First-principles data

hydroxylated α-Al2O3 (0001) facet with bridge-bonded OH at a surface concentration of 15.3/nm², Al atom (in C4H10AlO; bonded to O and C, and to 2 O of the surface) of the adsorbed product of the step O-AlEt2* + H2O2 → O-AlEt(OEt)* + H2O (earlier: AlEt3 monomer binds at O-H and loses Et as C2H6), coverage = 0.73/nm2
functional: r2SCAN ΔSCF on r2SCAN+rVV10 geometries
remark: its lab check passed, but had no case like this; the product may have lower forms
XPS chemical shift of Al 2p3/2 from the substrate component: -0.12 eV
initial-state contribution to the Al 2p3/2 core-level shift relative to the substrate peak: -0.38 eV
final-state contribution to the Al 2p3/2 core-level shift relative to the substrate peak: 0.26 eV